First-principles data

LiScGe2O6 (R-3, no. 148) by r2SCAN => net magnetic moment 0.00 μB per atom
NaNiCl4 (Fdd2) by r2SCAN => net magnetic moment 0.17 μB per atom
Rb4Ni3RhO8 (Amm2, no. 38) by r2SCAN (remark: the magnetic order is undecided) => net magnetic moment 0.00 μB per atom
cesium manganese iodide (P6_3/mmc, no. 194) by r²SCAN+U+rVV10 => net magnetic moment 0.00 μB per atom
Al(CO3)F (P-6, no. 174) by r2SCAN => net magnetic moment 0.00 μB per atom
RbNa3Th2F12 (P3, no. 143) by r2SCAN => net magnetic moment 0.00 μB per atom
LuAsO3 (R3m) by r²SCAN+rVV10 => net magnetic moment 0.00 μB per atom
MgVI4 (R-3m, no. 166) by r²SCAN+rVV10 (remark: the magnetic order is undecided) => net magnetic moment 0.50 μB per atom
MnCoAs (Pnma, no. 62) by PBE => net magnetic moment 1.03 μB per atom
AgScB4S8 (C2, no. 5) by r2SCAN => net magnetic moment 0.00 μB per atom
PdCuSn (P4/nmm, no. 129) by r2SCAN => net magnetic moment 0.00 μB per atom
TiMnPd2 (P4/mmm, no. 123) by r2SCAN => net magnetic moment 0.70 μB per atom
Ba2Pd3Zn14 (R-3m, no. 166) by r2SCAN => net magnetic moment 0.00 μB per atom
KLiMg2Bi2 (P4/nmm) by HSEsol => net magnetic moment 0.00 μB per atom
AgPb2BiTe4 (Cmmm, no. 65) by r²SCAN+rVV10 => net magnetic moment 0.00 μB per atom
Y2Hf4O11 (P-1, no. 2) by PBE => net magnetic moment 0.00 μB per atom